Within r2SCAN+rVV10, the reaction [C2H5S]* + Hf(NMe2)4 → NMe2* + [C2H5S]Hf(NMe2)3 (Hf(NMe2)4 = tetrakis(dimethylamido)hafnium) at a full inhibitor layer of diethyl disulfide (bound by Et2S2 → 2 C2H5S*; 2.7 per nm²), less one molecule per cell, on bare (110) face of tungsten (1.48 nm² supercell) (remark: an unconfirmed saddle) is found to have a Hf–S distance of the forming or breaking bond in the activated complex of 2.92 Å, a Hf–N distance of the forming or breaking bond in the activated complex of 3.54 Å and a N–W distance of the forming or breaking bond in the activated complex of 2.08 Å.